Formula, Symmetry, Theory, Mixing energy relative to Cu2SnSSe2 and Cu2SnSTe2 in the Cmc21 structure [meV/atom]
Cu4Sn2S2Te3Se, P1, HSE06, 5.197